MgCd3STe3 (No. 160), (11-20) face, 6.7 Å thick film; HSE06 hybrid DFT; computed smallest direct gap: 2.508 eV
RbAuS2 (No. 127); r2SCAN meta-GGA; computed smallest direct gap: 1.795 eV
KCd2F5 (Immm); HISS; computed smallest direct gap: 6.997 eV
Fr2Se (No. 225); HSE06 hybrid DFT; computed smallest direct gap: 2.667 eV